Calculated properties

Q: What does DFT-r2SCAN give for trigonal CaLa3Sn2 (P-3m1)?
A: The cell volume per atom is 32.0 Å³/atom.

Task: estimate the Stillinger-Weber (force field) result for monoclinic CdHgZn2Se4 (Pm).
Answer: cell volume per atom 25.2 Å³/atom